[r²SCAN+rVV10] KTlF2 (P21/m): density = 5.94 g/cm³, cohesive energy = 3.66 eV/atom
[our DFT code (PBEsol)] SiC: 4H-SiC with 1 C and 2 N added, structure 274687: energy from the start = -0.62 eV
[r²SCAN+rVV10] Li2PtAs (F-43m): energy above competing phases = 44 meV/atom, states at Fermi level = 0.32 per eV per atom
[r²SCAN+U, at the ground state's structure] KBF₄ (I4₁/a): estimated depth of Eu²⁺'s 5d level below the conduction band = 1.70 eV
[DFT-PBEsol] cation-first MgCd₃S₃Te-on-GaIn₃As₄ heterojunction at a strain of −1.15%: size of the barrier's strain = 0.732 %
[r²SCAN+rVV10] CsMgPt5Bi2 (Amm2): magnetic moment = 0.00 μB per atom
[DFT (r2SCAN)] Tm₆Cu₁₆Al₇ (Fm3̄m), H interstitial (Hᵢ) (remark: 4f moments left out): binding energy of one added H atom = 1.24 eV, volume that one added H atom takes up = -2.6 Å³, change of the cell's net moment with one H atom added = 0.00 μB
[VASP (PBEsol)] CuGaS₂ grown in a hydrogen ambient (10^−2 bar, 950 °C, anion share 1, Cu share 1) with Zn at a doping level of 10^20.7 cm⁻³ and given a post-growth anneal at 400 °C (remark: hydrogen from H2 or its compound with the anion, whichever gives it the lower chemical potential): acceptor level = 0.0851 eV, log10 of the solubility per cm³ = 21.36, supersaturation = -0.171 eV
[DFT-PBE] Cs7Li2Si2O8 (P-1), (100) surface: work function = 1.84 eV
[hybrid DFT (HSE06)] CaBiHgO3 (P-3m1): theoretical band gap = 0.27 eV
[r²SCAN+rVV10] fluorite-type VH₂: formation energy = -0.26 eV per atom
[PET-MAD] Mg₂NiSi(112̄0) slab (P6₃/mmc): adsorption energy of whole H2 by a learned potential, which relaxed the structures = -0.26 eV
[DFT (r2SCAN)] Hf8Ni9Sn8 (F-43m): density = 10.64 g/cm³, energy above competing phases = 35 meV/atom, cohesive energy = 5.38 eV/atom, states at Fermi level = 0.15 per eV per atom
[DFT (r2SCAN)] Ni2InGa2 (P-3m1), (0001) surface, no spin: surface energy = 1.08 J/m²
[band alignment in G0W0 (on r²SCAN's bands)] tetragonal scheelite BiVO4 (I41/a), (001) surface: ionisation energy by G0W0 = 8.07 eV, electron affinity by G0W0 at the most stable face = 4.62 eV
[vdW-DF3-opt2] TiP2S6 (Fdd2): formation energy = -0.59 eV per atom